{"compound": "Tl5LaSe4", "space_group": "No. 12", "method": "r2SCAN+rVV10 shifted to the HSE06 gap", "long-wavelength refractive index": 3.19, "electronic dielectric constant": 10.2, "refractive index at a wavelength of 589 nm": 3.94, "birefringence Δn at long wavelengths": 0.136, "birefringence at a wavelength of 589 nm": 0.282, "E_onset (direct absorption, α = 1/μm) [eV]": 1.70}
{"compound": "VCo4Ge2", "space_group": "No. 166", "method": "DFT (r2SCAN)", "Co–Ge nearest-neighbor distance [Å]": 2.35, "V–Co nearest-neighbor distance [Å]": 2.39}
{"compound": "CoPtF6", "space_group": "No. 163", "method": "r2SCAN+U shifted to the HSE06 gap", "long-wavelength refractive index": 1.80, "electronic dielectric constant": 3.23, "refractive index at a wavelength of 589 nm": 1.85, "birefringence Δn at long wavelengths": 0.030, "birefringence at a wavelength of 589 nm": 0.041, "Abbe no.": 19}
{"compound": "Ti3MoIr2", "space_group": "No. 123", "method": "DFT (r2SCAN)", "ratio of absorption cross-section to particle volume for a small sphere suspended in water at wavelengths of 400 to 700 nm [μm²/μm³]": 11, "ratio of absorption cross-section to particle volume for a small sphere suspended in water at wavelengths of 700 to 1350 nm [μm²/μm³]": 2.9}
{"compound": "C10H22O2Sn", "space_group": "No. 2", "method": "r2SCAN+SOC", "r2SCAN gap with SOC [eV]": 3.75}
{"compound": "Cu2ZnInS4", "space_group": "No. 121", "method": "DFT (r2SCAN)", "plasma frequency ωp [eV]": 2.75, "√⟨v_F²⟩ [×10⁵ m/s]": 3.24, "interconnect figure of merit ρλ [×10⁻¹⁶ Ω m²]": 22.7, "lowest free-carrier plasma energy [eV]": 2.48, "ωp,max [eV]": 2.87, "figure of merit ρλ along the optimal transport axis [×10⁻¹⁶ Ω m²]": 21.5}
{"compound": "CaMoO3", "space_group": "No. 2", "method": "r2SCAN+U", "bulk modulus divided by modulus of rigidity": 2.12, "longitudinal sound velocity vL [km s⁻¹]": 7.52, "shear sound velocity [km s⁻¹]": 4.04, "Debye sound velocity vD [km s⁻¹]": 4.51, "Debye temperature (ΘD) [K]": 586, "κL,min [W/m·K]": 1.7}
{"compound": "Nb3AsSe3", "space_group": "P63/m", "method": "DFT (r2SCAN)", "elastic stiffness C11 [GPa]": 133, "elastic stiffness C12 [GPa]": 41.0, "elastic stiffness C13 [GPa]": 68.7, "elastic stiffness C33 [GPa]": 147, "elastic stiffness C44 [GPa]": 66.1}
{"compound": "C4H3BrClN3", "space_group": "P21/c", "method": "r2SCAN+rVV10 shifted to the HSE06 gap", "long-wavelength refractive index": 1.84, "electronic dielectric constant": 3.38, "refractive index at a wavelength of 589 nm": 1.89, "birefringence Δn at long wavelengths": 0.411, "birefringence at a wavelength of 589 nm": 0.465, "Abbe no.": 22}
{"compound": "Y2NiRu", "space_group": "No. 123", "method": "DFT (r2SCAN)", "elastic stiffness C11 [GPa]": 198, "elastic stiffness C12 [GPa]": 47.7, "elastic stiffness C13 [GPa]": 64.8, "elastic stiffness C33 [GPa]": 176, "elastic stiffness C44 [GPa]": 39.0, "elastic stiffness C66 [GPa]": 40.0}
{"compound": "Cs3Gd2Br9", "space_group": "No. 167", "method": "r2SCAN+rVV10", "ΔEf [eV/atom]": -2.15}
{"compound": "Li2Cu3SbO8", "space_group": "No. 148", "method": "DFT (r2SCAN)", "cell volume per atom [Å3/atom]": 10.9}
{"compound": "Ni2CuSi4", "space_group": "R-3m", "method": "DFT (r2SCAN)", "Ni–Si nearest-neighbor distance [Å]": 2.27, "Ni–Cu nearest-neighbor distance [Å]": 2.36}
{"compound": "ScTeI", "space_group": "Pmmn", "method": "r2SCAN+rVV10", "in-plane electron effective mass [m_0]": 0.78, "density-of-states mass of conduction electrons [m_0]": 2.0, "conduction-band effective DOS at 300 K [cm⁻³]": 7.2e+19, "gap to the next-higher conduction band [eV]": 0.00, "effective mass (holes) [m_0]": 0.41, "hole effective mass parallel to the layers [m_0]": 0.28}
{"compound": "La3MnIn3Ge2", "space_group": "P-62m", "method": "DFT (r2SCAN)", "largest on-site spin moment (sphere-integrated) [Bohr magnetons]": 3.93}
{"compound": "NaAlUO5", "space_group": "C2/c", "method": "DFT (r2SCAN)", "3p-projected electron count per Al site in the occupied bands": 0.6, "band center ε_3p − E_VBM of occupied Al states [eV]": -2.96, "6d-projected electron count per U site in the occupied bands": 1.7, "band center ε_6d − E_VBM of occupied U states [eV]": -3.12, "5f-projected electron count per U site in the occupied bands": 2.4, "band center ε_5f − E_VBM of occupied U states [eV]": -1.86}
{"compound": "MgAgBi", "space_group": "R3m", "method": "r2SCAN+rVV10", "L* value": 79, "CIE a*": 2, "CIELAB b*": 0.00, "CIELAB chroma": 2}
{"compound": "Ca2SnRuO6", "space_group": "No. 14", "method": "DFT (r2SCAN)", "elastic stiffness C46 [GPa]": 1.3}
{"compound": "ZrSn2F8", "space_group": "No. 12", "method": "r2SCAN+SOC", "spin splitting of the valence band [meV]": 0.00, "VB spin-splitting coefficient α [eV Å]": 0.00, "spin splitting of the conduction band [meV]": 0.00, "spin-splitting strength α in the conduction band [eV Å]": 0.00}
{"compound": "Na2Mn2Si2O7", "space_group": "P21/c", "method": "r2SCAN+U shifted to the HSE06 gap", "long-wavelength refractive index": 1.63, "electronic dielectric constant": 2.66, "refractive index at a wavelength of 589 nm": 1.65, "birefringence Δn at long wavelengths": 0.006, "birefringence at a wavelength of 589 nm": 0.007, "Abbe no.": 50}
{"compound": "NbS4I", "space_group": "C2/c", "method": "r2SCAN+rVV10", "interband part of Im ε(ω) at a photon energy of 3 eV": 3.9, "interband part of Im ε(ω) at a photon energy of 5 eV": 9.8}
{"compound": "C7H7N5", "space_group": "No. 14", "method": "r2SCAN+SOC", "spin splitting of the valence band [meV]": 0.00, "VB spin-splitting coefficient α [eV Å]": 0.00, "spin splitting of the conduction band [meV]": 0.00, "spin-splitting strength α in the conduction band [eV Å]": 0.00}
{"compound": "Ca2Au7Sn", "space_group": "No. 115", "method": "DFT (r2SCAN)", "calculated SOC-corrected band gap [eV]": 0.00}
{"compound": "Tl2UI4F2", "space_group": "No. 12", "method": "r2SCAN+U", "net magnetization [Bohr magnetons per atom]": 0.22}